DFT results

Compound  Symmetry  Case  Method  Remark  Slope of the migration barrier with tensile biaxial strain in the (001) plane (minimum over orientations) [meV/%]  Slope of the migration barrier with tensile biaxial strain in the (001) plane (maximum over orientations) [meV/%]  Slope of the migration barrier with tensile strain under uniaxial stress along [110] (minimum over orientations) [meV/%]  Slope of the migration barrier with tensile strain under uniaxial stress along [110] (maximum over orientations) [meV/%]
cubic yttria  Ia-3  migration of the Ti interstitial, path: the lowest for long-range travel, charge +2  DFT (PBEsol)  the supercell may bias an open shell's anisotropy; not checked against measurements  -101  18  -97  65